Computed values

| Crystal | Symmetry | System | Functional | Remark | Result |
|---|---|---|---|---|---|
| CoIr2In3 | No. 164 | - | r²SCAN | doubtful | elastic modulus C44 42.31 GPa; element-resolved orbital moment for the most magnetic element 0.037 Bohr magnetons; Poisson's ratio from the Hill-averaged bulk and shear moduli 0.365; longitudinal wave speed cL in a polycrystal 4.176 km/s; shear sound speed (polycrystalline) 1.924 km/s; Debye temperature from elastic constants 253.4 K |
| Nb3ZnIn2 | P4/mmm | - | r²SCAN | - | elastic modulus C44 93.34 GPa; Poisson's ratio from the Hill-averaged bulk and shear moduli 0.311; longitudinal wave speed cL in a polycrystal 5.107 km/s; shear sound speed (polycrystalline) 2.672 km/s; Debye temperature from elastic constants 338.4 K |
| AuAlTiSe4 | No. 82 | - | SevenNet-l3i5+D3(BJ) (machine-learned potential) | - | elastic modulus C44 16.89 GPa; Poisson's ratio from the Hill-averaged bulk and shear moduli 0.356; longitudinal wave speed cL in a polycrystal 3.195 km/s; shear sound speed (polycrystalline) 1.511 km/s; Debye temperature from elastic constants 174.9 K |
| InAl5PSb5 | No. 156 | with the lattice vectors of InGa5PSb5 | GGA-PBEsol | - | elastic modulus C44 24.76 GPa; Poisson's ratio from the Hill-averaged bulk and shear moduli 0.297; longitudinal wave speed cL in a polycrystal 4.665 km/s; shear sound speed (polycrystalline) 2.506 km/s; Debye temperature from elastic constants 274.1 K |
| Mg2Fe3Ga | No. 166 | - | SevenNet-l3i5 (machine-learned potential) | - | elastic modulus C44 38.21 GPa; Poisson's ratio from the Hill-averaged bulk and shear moduli 0.295; longitudinal wave speed cL in a polycrystal 5.150 km/s; shear sound speed (polycrystalline) 2.776 km/s; Debye temperature from elastic constants 377.8 K |
| KGaBiH | P3m1 | - | PET-OMat-S (machine-learned potential) | - | elastic modulus C44 10.32 GPa; Poisson's ratio from the Hill-averaged bulk and shear moduli 0.239; longitudinal wave speed cL in a polycrystal 2.781 km/s; shear sound speed (polycrystalline) 1.629 km/s; Debye temperature from elastic constants 178.7 K |
| Zr8C4O | No. 115 | - | SevenNet-0 (machine-learned potential) | - | elastic modulus C44 45.37 GPa; Poisson's ratio from the Hill-averaged bulk and shear moduli 0.323; longitudinal wave speed cL in a polycrystal 6.014 km/s; shear sound speed (polycrystalline) 3.077 km/s; Debye temperature from elastic constants 406.7 K |
| KLaHf2O6 | No. 123 | with the lattice vectors of KLaTi2O6 | MACE-MPA-0 (machine-learned potential) | - | elastic modulus C44 76.19 GPa; Poisson's ratio from the Hill-averaged bulk and shear moduli 0.334; longitudinal wave speed cL in a polycrystal 7.237 km/s; shear sound speed (polycrystalline) 3.614 km/s; Debye temperature from elastic constants 524.3 K |
| ordered Hf0.2Zr0.8N | No. 139 | - | PET-MAD-S 1.6 (machine-learned potential) | - | elastic modulus C44 97.92 GPa; Poisson's ratio from the Hill-averaged bulk and shear moduli 0.241; longitudinal wave speed cL in a polycrystal 6.769 km/s; shear sound speed (polycrystalline) 3.952 km/s; Debye temperature from elastic constants 569.1 K |
| Ti3TaRu3Co | No. 99 | - | MACE-MPA-0 (machine-learned potential) | - | elastic modulus C44 67.01 GPa; Poisson's ratio from the Hill-averaged bulk and shear moduli 0.344; longitudinal wave speed cL in a polycrystal 5.631 km/s; shear sound speed (polycrystalline) 2.749 km/s; Debye temperature from elastic constants 376.4 K |
| Lu2Pd3ZnSi4 | No. 115 | - | r²SCAN | - | elastic modulus C44 50.72 GPa; Poisson's ratio from the Hill-averaged bulk and shear moduli 0.346; longitudinal wave speed cL in a polycrystal 4.839 km/s; shear sound speed (polycrystalline) 2.350 km/s; Debye temperature from elastic constants 308.6 K |
| ordered In0.5Al0.5Se | No. 166 | - | SevenNet-0 (machine-learned potential) | - | elastic modulus C44 14.68 GPa; Poisson's ratio from the Hill-averaged bulk and shear moduli 0.312; longitudinal wave speed cL in a polycrystal 3.511 km/s; shear sound speed (polycrystalline) 1.835 km/s; Debye temperature from elastic constants 212.8 K |
| Rh2Al2Sn | P-3m1 | on the lattice of Rh2In2Sn | PET-OMAD-S (machine-learned potential) | - | elastic modulus C44 40.69 GPa; Poisson's ratio from the Hill-averaged bulk and shear moduli 0.301; longitudinal wave speed cL in a polycrystal 4.373 km/s; shear sound speed (polycrystalline) 2.333 km/s; Debye temperature from elastic constants 291.3 K |
| ordered Ta0.5Nb2.5Ir | No. 115 | - | SevenNet-l3i5 (machine-learned potential) | - | elastic modulus C44 38.38 GPa; Poisson's ratio from the Hill-averaged bulk and shear moduli 0.411; longitudinal wave speed cL in a polycrystal 4.848 km/s; shear sound speed (polycrystalline) 1.885 km/s; Debye temperature from elastic constants 245.5 K |
| IrRh6Cd | No. 123 | with the lattice vectors of IrRh6Zn | PET-OMAD-S (machine-learned potential) | - | elastic modulus C44 180.5 GPa; Poisson's ratio from the Hill-averaged bulk and shear moduli 0.285; longitudinal wave speed cL in a polycrystal 6.056 km/s; shear sound speed (polycrystalline) 3.324 km/s; Debye temperature from elastic constants 462.9 K |
| YCr4Cu3O12 | Im-3 | - | GGA-PBEsol | - | elastic modulus C44 109.1 GPa; maximum local spin moment 1.733 Bohr magnetons; Poisson's ratio from the Hill-averaged bulk and shear moduli 0.295; longitudinal wave speed cL in a polycrystal 8.055 km/s; shear sound speed (polycrystalline) 4.340 km/s; Debye temperature from elastic constants 685.4 K |